Computed values

When ScZn2In [Cmcm, no. 63] is calculated with r2SCAN (remark: elastically unstable), the single-crystal elastic constant C11 is 150 GPa, the single-crystal elastic constant C12 is 48.3 GPa, the single-crystal elastic constant C13 is 45.7 GPa, the single-crystal elastic constant C22 is 107 GPa, the single-crystal elastic constant C23 is 66.7 GPa and the single-crystal elastic constant C33 is 137 GPa.
We ran r2SCAN on Sr3CuPtO6 [C2/c, no. 15] and found that its single-crystal elastic constant C11 is 166 GPa, its single-crystal elastic constant C12 is 79.9 GPa, its single-crystal elastic constant C13 is 80.0 GPa, its single-crystal elastic constant C22 is 163 GPa, its single-crystal elastic constant C23 is 58.3 GPa and its single-crystal elastic constant C33 is 207 GPa.